| formula | system | method | remark | result |
|---|---|---|---|---|
| (OH + H)/Si0.5Ge0.5(100) (one Si–OH and one Ge–H per dimer, alternate sides of the row) | etch step (*Ge)(*GeH)(*Si)Si(OH) + HF(g) + H2O(g) → (*Ge)(*GeH)SiF(OH) + *SiH + H2O(g) (HF breaking the Si-Si back bond, with H2O as the proton's relay), Si site with initial bond lengths Si–O 1.66 Å, Si–Si 2.36 Å, Si–Ge 2.40 and 2.47 Å, cleavage of the 2.36 Å bond, 1.22 nm² surface cell | RPBE//r²SCAN+rVV10 | r2SCAN+rVV10 missed its lab check on barriers; one random arrangement of the alloy; other bonds change too | E(TS) − E(adsorbed reactants) 1.81 eV; transition-state energy minus the sum of the isolated reactant energies 1.20 eV; E(TS) − E(adsorbed products) 1.68 eV |
| a-SiO2 (4.1 OH/nm²) | reaction O-[C4H12NSi]* + MoOCl4 → O-MoCl4(O[C4H12NSi])* at a full inhibitor layer of bis(dimethylamino)dimethylsilane (bound by SiMe2(NMe2)2 + H* → SiC4H12N* + C2H7N; 2.1 per nm²), 1.45 nm² periodic slab model | r²SCAN+rVV10 | not checked against measurements; one patch of a glass that a learned potential made; the adsorbed precursor is ionized, so this holds only at about one per cell; the slab has a lower form | ETS − EIS, with the adsorbed state as initial state (IS) 2.07 eV |
| hydrogen-terminated Si(001)-2×1 surface, in-plane strain +3.0% (positive = tensile) | reaction BH3(g) + H* → BH2* + H2(g) (exchange with a surface group; the two bonds swap partners) at a surface Si atom, 2.51 nm² simulation cell | HSE06-D3(BJ)//r²SCAN+rVV10 | not checked against measurements; a higher saddle may lie on the way; the saddle covers only a later part of the step | surface reaction barrier from the adsorbed reactant, E_act 0.81 eV; ΔE‡ measured from the infinitely separated reactants -0.12 eV; reverse activation barrier measured from the adsorbed final state 0.08 eV; ΔE‡_overall, largest rise from any state to a subsequent one, desorption step included 0.81 eV |
| non-crystalline Si3N4 with 4.3 surface NH2 and 4.3 surface NH per square nanometer | reaction N-H* + Ru(EtCp)(NC4H4) → N-Ru(EtCp)* + pyrrole (Ru(EtCp)(NC4H4) = (ethylcyclopentadienyl)(pyrrolyl)ruthenium), 1.16 nm² periodic slab model | HSE06-D3(BJ)//r²SCAN+rVV10 | r2SCAN+rVV10 missed its lab check on barriers; its edge-sharing tetrahedra may be unusually reactive; one patch of a glass that a learned potential made; the slab has a lower form | ETS − EIS, with the adsorbed state as initial state (IS) 1.31 eV; transition-state level, with the zero of energy at the separated reactants 0.26 eV |